First-principles data

melt-quenched amorphous InGaZnO4 (quench rate 3 K/ps), O atom (bonded to 1 Ga and 3 Zn at 1.85 to 2.27 Å), defect-free, quenched sample 7
functional: HSE06 on r²SCAN geometries
remark: such values missed their lab check; a learned potential made the glass
quadrupole coupling C_Q of ¹⁷O: 2.01 MHz

Ga2O3 (amorphous), Ga atom (neighbours O at 1.87, 1.88, 1.92, 1.94 and 2.22 Å; nearest metal Ga at 2.81 Å; 2.31 Å from the defect) at an O vacancy (charge +2; the missing O was bonded to 3 Ga; nearest metals Ga at 2.2 Å, Ga at 2.3 Å, Ga at 2.7 Å, Ga at 3.3 Å and Ga at 3.8 Å)
functional: HSE06 ΔSCF on r²SCAN geometries
remark: not checked against measurements; a learned potential made the glass; without the cell's charged background, about 0.2 eV higher per unit of positive charge
core-level Ga 2p binding-energy shift (relative to its element's mean in the defect-free film): 0.56 eV